DFT results

## ordered Al1.5Ga0.5O3 in R-3, R-3 ordering, 29% unlike pairs
MACE-MPA-0 (machine-learned potential) results
formation energy: -2.9 eV atom⁻¹

## stishovite (SiO2) in P42/mnm
GGA-PBEsol results
remark: doubtful: it includes the strain energy of another functional's geometry
formation energy: -2.8 eV atom⁻¹
experimental value: formation enthalpy -874.4 kJ/mol (stishovite, 298 K)

## wurtzite zinc oxide in P6_3mc, under uniaxial strain of -1.6% in the [1-100] direction
PBE+U results
strain energy Es: 1.402 meV atom⁻¹
σ (uniaxial, tension positive): -2.092 GPa

## HfSSe in P-3m1
r²SCAN+rVV10 results
V/N: 24 Å^3/atom

## TiPdSi2 in P2_1/m
GGA-PBE results
D(E) averaged from about 0.2 eV below to about 0.2 eV above EF: 0.330 states/eV per atom

## LaCoAl2 in Cmmm, (001) biaxial strain, ε = +1%
PET-OMat-S (machine-learned potential) results
V/N: 20 Å^3/atom

## ordered Ge0.75Si0.25 in P3m1, [0001], [11-20] shear strain component = +2.25%
GGA-PBEsol results
strain energy Es: 1.343 meV atom⁻¹
shear stress: 0.889 GPa

## InBAs2 in P-4m2
PET-OMAD-S (machine-learned potential) results
elastic modulus C44: 52.90 GPa
νH: 0.296
Vickers hardness (empirical model): 5.696 GPa
polycrystalline longitudinal sound velocity: 4.780 km/s
transverse sound velocity vt of the polycrystalline aggregate: 2.574 km/s
ΘD (elastic): 314.7 K

## MoReS4, sheet, -0.5% uniaxial strain in its plane, at right angles to a shortest lattice vector
MS2 results
D(E) averaged from about 0.2 eV below to about 0.2 eV above EF: 0.541 states/eV per atom

## Sc2InGaO6 in P-6m2
GGA-PBE results
hole conductivity effective mass (directional harmonic mean): 1.276 m_e

## CuBiAsCl in P3m1
revPBE+D3 results
remark: doubtful: it includes the strain energy of another functional's geometry
formation energy: -0.2 eV atom⁻¹

## Sn2S3Se in Cm, -1.5% biaxial strain in the (100) plane
PBE+D3(BJ) results
remark: doubtful
mean high-frequency relative permittivity: 8.858
static refractive index n(0) averaged over directions: 2.976

## Hf2Zr2CN3 in R3m
PET-OMat-S (machine-learned potential) results
lowest optical phonon frequency at Γ (imaginary shown as negative): 87.25 cm-1

## ScAlO3 (scandium aluminate) in R32, cell parameters taken from GaAlO3
LDA results
calculated Eg: 4.5 eV

## HfSnS4 in P-3m1, +2.4% biaxial strain in the (0001) plane
vdW-DF-cx results
calculated Eg: 0.7 eV

## ordered In0.5Al0.5N in R3m
HSE results
calculated Eg: 1.9 eV
experimental value: In0.5Al0.5N (alloy, wurtzite, P63mc): optical gap 2.56 eV (film, sputtered on sapphire, degenerate n-type 10^20-10^21 cm-3, Burstein-Moss shifted)